First-principles data

HfSiO4 (I41/amd), La on Hf's site next to a vacancy of O
functional: HSE
(-2/-3) triple acceptor level above the valence band: 7.22 eV
(-2/-3) triple acceptor level below the conduction band: 0.02 eV

Sr₂InAlS₅(010) surface (Cmc2₁, no. 36), terminated by half a plane of S over S, from the bulk band edges
functional: r²SCAN
IP: 6.8 eV

zinc blende ZnS, interstitial Ti diffusion, 2+ charge state, unpaired electrons: 2
functional: HSE
remark: this method missed its lab check
E_m (3D): 1.22 eV

ErVO4 (I41/amd), (110) surface, ending in 2 O over ErV
functional: r²SCAN
shift of the outer O atoms toward the vacuum, relative to the slab midplane: 0.04 Å

BiPdTe(110) surface (P2₁3, no. 198), terminated by Bi over BiPd₂Te
functional: r2SCAN+rVV10
isotropic surface stress f (tensile positive): 0.5 N/m

Rb₂Pd₃Se₄ (Fddd, no. 70), Se-site vacancy, growth conditions giving the lowest defect formation energy
functional: r2SCAN+rVV10 with HSE06 band edges
remark: further charges may be stable
energy of formation for net charge 0 with the electron chemical potential at the VBM: 1.19 eV

InP, interstitial La diffusion, 3+ charge state
functional: HSE
E_m (3D): 0.98 eV

Ca₂Pt₄Ga₃Al(101) surface (P4̄m2, no. 115), terminated by half a plane of Ca over PtGa
functional: r²SCAN
electron work function: 3.3 eV